optB88-vdW//r2SCAN+rVV10 gives the reaction RuO4 → RuO3* + O* at a full inhibitor layer of HCOOH (bound by HCOOH → CHO2* + ½ H2; 7.6 per nm²), less one molecule per cell, on bare Ru(0001) (1.57 nm² cell) (remark: not checked against measurements; its electronic state is in doubt; the inhibitors move aside, over an unknown barrier) an apparent barrier (transition state vs. separated reactants) of -1.17 eV, an energy barrier with respect to the adsorbed state of 1.06 eV and a ΔE_TS = E_TS(with inhibitor) − E_TS(without inhibitor), best site on each surface of 3.39 eV.
HSE06-D3(BJ)//r2SCAN+rVV10 predicts that the reaction O-[C3H9Si]* + TaCl5 → O-TaCl4* + [C3H9Si]Cl at a full inhibitor layer of (dimethylamino)trimethylsilane (bound by SiMe3(NMe2) + H* → SiC3H9* + C2H7N; 0.7 per nm²) on methylated a-SiO₂ representing SiOCH, with surface densities of 2.8 nm⁻² for Si-CH₃ and 1.4 nm⁻² for OH (1.45 nm² supercell) (remark: not checked against measurements; one patch of a glass that a learned potential made; the slab may have a lower form) has an apparent barrier (transition state vs. separated reactants) of 1.16 eV, an energy barrier with respect to the adsorbed state of 1.88 eV, a reaction energy to the adsorbed products, relative to the separated reactants of -0.91 eV and a reaction energy between isolated reactants and isolated products of -0.28 eV.
r2SCAN+rVV10 predicts that the reaction Hf(OtBu)4 → C16H35HfO4* + H* (by C-H scission; Hf(OtBu)4 = tetrakis(tert-butoxo)hafnium) at a full inhibitor layer of (dimethylamino)trimethylsilane (bound by SiMe3(NMe2) → SiC5H14N* + ½ H2; 2.0 per nm²), less one molecule per cell, on clean tungsten (110) surface (1.48 nm² supercell) (remark: not checked against measurements) has an apparent barrier (transition state vs. separated reactants) of -0.64 eV, an energy barrier with respect to the adsorbed state of 0.69 eV, a ΔE_TS = E_TS(with inhibitor) − E_TS(without inhibitor), best site on each surface of 2.27 eV and a reaction energy to the adsorbed products, relative to the separated reactants of -1.86 eV.
optB88-vdW//r2SCAN+rVV10 predicts that the reaction O-H* + Ru(EtCp)2 → O-Ru(EtCp)* + EtCpH (Ru(EtCp)2 = bis(ethylcyclopentadienyl)ruthenium) at a full inhibitor layer of trimethoxy(propyl)silane (bound by Si(nPr)(OMe)3 + H* → SiC5H13O2* + CH4O; 2.5 per nm²), less one molecule per cell, on amorphous HfO2 with 6.7 OH per nm² (1.19 nm² cell) (remark: not checked against measurements; a surface atom is drawn up, over an unknown barrier; an unconfirmed saddle; one patch of a glass that a learned potential made) has an apparent barrier (transition state vs. separated reactants) of 1.76 eV, an energy barrier with respect to the adsorbed state of 3.03 eV and a ΔE_TS = E_TS(with inhibitor) − E_TS(without inhibitor), best site on each surface of 1.36 eV.
HSE06-D3(BJ)//r2SCAN+rVV10 predicts that the reaction O-H* + Ru(EtCp)2 → O-Ru(EtCp)* + EtCpH (Ru(EtCp)2 = bis(ethylcyclopentadienyl)ruthenium) at a full inhibitor layer of bis(dimethylamino)dimethylsilane (bound by SiMe2(NMe2)2 + H* → SiC4H12N* + C2H7N; 2.0 per nm²) on β-Si₃N₄(0001) surface with OH and NH densities of 6.0 and 6.0 nm⁻², respectively (1.50 nm² supercell) (remark: not checked against measurements; from a constrained structure, not a true saddle; the slab has a lower form) has an apparent barrier (transition state vs. separated reactants) of 3.77 eV, an energy barrier with respect to the adsorbed state of 4.44 eV and a ΔE_TS = E_TS(with inhibitor) − E_TS(without inhibitor), best site on each surface of 2.80 eV.
HSE06-D3(BJ)//r2SCAN+rVV10 gives the reaction W(CO)6 → W(CO)5* + CO at a full inhibitor layer of (dimethylamino)trimethylsilane (bound by SiMe3(NMe2) + H* → SiC3H9* + C2H7N; 2.7 per nm²) on amorphous Al₂O₃ with 7.2×10¹⁴ OH/cm² (1.11 nm² supercell) (remark: not checked against measurements; one patch of a glass that a learned potential made; the slab has a lower form) an apparent barrier (transition state vs. separated reactants) of 2.42 eV, an energy barrier with respect to the adsorbed state of 3.15 eV, a ΔE_TS = E_TS(with inhibitor) − E_TS(without inhibitor), best site on each surface of 1.95 eV, a reaction energy to the adsorbed products, relative to the separated reactants of 2.13 eV and a reaction energy between isolated reactants and isolated products of 1.31 eV.
optB88-vdW//r2SCAN+rVV10 gives the reaction [C4H9S]* + Hf(NMe2)4 → NMe2* + [C4H9S]Hf(NMe2)3 (Hf(NMe2)4 = tetrakis(dimethylamido)hafnium) at a full inhibitor layer of butanethiol (bound by BuSH → C4H9S* + ½ H2; 5.6 per nm²) on bare Cu(110) (1.08 nm² cell) (remark: not checked against measurements; a structure isn't fully relaxed; a surface atom is drawn up, over an unknown barrier; an inhibitor lifts off the surface, over an unknown barrier; includes a rearrangement of the surface; the top may be a constrained point on the way into the layer) an apparent barrier (transition state vs. separated reactants) of 1.53 eV.